DFT results

InGaZnO4 in a low-density amorphous state at 5.53 g/cm³, O atom (bonded to 1 In, 1 Ga and 1 Zn; 3.52 Å from the defect) at an O vacancy (charge +2; the missing O was bonded to 2 In, 1 Ga and 1 Zn; nearest metals Ga at 2.2 Å, In at 2.3 Å, In at 2.6 Å, Zn at 3.7 Å and Zn at 3.7 Å) by DFT (r2SCAN) (remark: not checked against measurements; a learned potential made the glass; includes a lasting rearrangement of the glass; without the cell's charged background, about 0.2 eV higher per unit of positive charge; with the core hole its sign may differ) → initial-state O 1s binding-energy shift (relative to its element's mean in the defect-free film) 0.00 eV, initial-state O 1s binding-energy shift (relative to the same atom without the defect) 0.25 eV
Ti(N(CH3)2)Cl2 adsorbed on Si-terminated C54-TiSi2(111) precovered with 17.6 Si per nm², 1.36 nm² cell by rev-vdW-DF2 (remark: this method missed its lab check on clean surfaces; the surface itself rearranges; the layer rearranges into a lower form than its reference; the layer has a lower arrangement that the search missed; the search may have missed a lower arrangement of the layer) → formation energy (against Ti(s), CH4(g), NH3(g), HCl(g) and H2(g)) -2.90 eV, change in adsorption energy from the clean surface (positive if weaker) -0.21 eV
amorphous Al2O3 with 7.2 OH/nm², reaction MoCl5 → MoCl4* + Cl* at a full inhibitor layer of methanesulfonic acid (bound by MeSO3H + OH* → CH3SO3* + H2O; 3.6 per nm²), less one molecule per cell,, 1.11 nm² supercell by r2SCAN+rVV10 (remark: not checked against measurements; an unconfirmed saddle; one patch of a glass that a learned potential made; the slab has a lower form) → transition-state energy (relative to the separated reactants) -0.57 eV, activation barrier (from the adsorbed state) 0.56 eV, shift of the transition-state energy by the inhibitor (inhibited less uninhibited surface, each at its best site) 1.19 eV
Al0.75Sc0.25N (wurtzite), O content 12.5% of anion sites, compensating cation vacancies 4.17% of cation sites, zero stress, one Al34Sc12N42O6 special quasirandom structure (SQS) by DFT (r2SCAN) (remark: not checked against measurements) → lattice constant a 3.232 Å, lattice constant c 4.986 Å
water-induced Si–O bond scission in aqueous Si(OH)2F-OSi(OH)3 (a molecular model of SiO2), associative route in pure H₂O, 3 explicit waters in addition to the reactants by ωB97M-V/SMD//B3LYP-D4 (remark: this method missed its lab check) → Gibbs energy of the reactant complex relative to the separated reactants (25 °C) 1.9 kJ/mol, Gibbs energy of the first transition state relative to the separated reactants (Si-O forms, 25 °C) 32.1 kJ/mol, Gibbs energy of the first intermediate relative to the separated reactants (adduct, 25 °C) 27.1 kJ/mol, Gibbs energy of the second intermediate relative to the separated reactants (adduct, 25 °C) 50.8 kJ/mol, Gibbs energy of the third intermediate relative to the separated reactants (adduct, 25 °C) 45.8 kJ/mol, Gibbs energy of the fourth transition state relative to the separated reactants (Si-O breaks, 25 °C) 49.3 kJ/mol
amorphous SiO2 with 4.1 OH groups/nm², I atom (in a molecule with no bond to the surface; bonded to C; accepting 2 H bonds from O) of intact adsorbed EtI, at a coverage of 0.69/nm² by PBEsol ΔSCF on r2SCAN+rVV10 geometries (remark: its lab check passed, but had no case like this; one small patch, and a learned potential made the glass; the surface is metastable, as it has a lower form) → core-level I 3d5/2 binding energy (from the vacuum level of the adsorbate-free surface, calibrated to one measured line) 626.15 eV
reaction AlCpCl2* → AlCl2* + (Cp)* on Al-terminated Al3Ti(110) by RPBE//rev-vdW-DF2 (remark: this method puts whole depositions too far uphill) → reaction energy (each species adsorbed separately) 0.07 eV
monoclinic zirconia, S substitutional on O, O sublattice position coordinated by 3 Zr atoms, mean separation 2.09 Å, total spin magnetization 1 μB (charge state +3), 0 μB (charge state +2), metastable state of the +2 defect by hybrid DFT (HSE06) (remark: it has rearranged away from the named sites; one charge is never the lowest (negative U); such values missed their lab check) → relaxation energy (charge +3, from the geometry of charge +2) 1.00 eV, Huang Rhys factor (charge +3, from the geometry of charge +2) 24, effective phonon energy (charge +3, along the +3/+2 configuration coordinate) 34 meV, relaxation energy (charge +2, from the geometry of charge +3) 1.11 eV, Huang Rhys factor (charge +2, from the geometry of charge +3) 27, effective phonon energy (charge +2, along the +3/+2 configuration coordinate) 35 meV
reaction CNH* → CN* + H* on Si-terminated ZrSi2(021) (axes c < a < b) by RPBE//rev-vdW-DF2 → activation barrier from the adsorbed reactant 0.54 eV
amorphous TiO2 with 4.1 OH per nm², acetylacetone (enol) adsorbed, 1.46 nm² cell, gas at 10 Pa by transition-state theory on HSE06-D3(BJ)//r2SCAN+rVV10 (remark: not checked against measurements; one patch of a glass that a learned potential made) → log10 of the equilibrium fractional coverage by the intact molecule, ignoring reactions (250 °C) -3.6
Mo substituting for Rh at the Σ5 (310)[001] symmetric tilt grain boundary in CsCl-type RhAl, substituting for Rh 1.3 Å from the boundary plane, one solute atom per 0.84 nm² by DFT (r2SCAN) (remark: not checked against measurements) → segregation energy from a substitutional site in bulk RhAl (negative if bound) 0.11 eV
electron-impact cracking of NbO2Br gas to NbO2⁺ + Br + 2e⁻ by PBE0-D3(BJ)//ωB97X-D3(BJ) (remark: not checked against measurements) → thermochemical threshold energy at 0 K 11.94 eV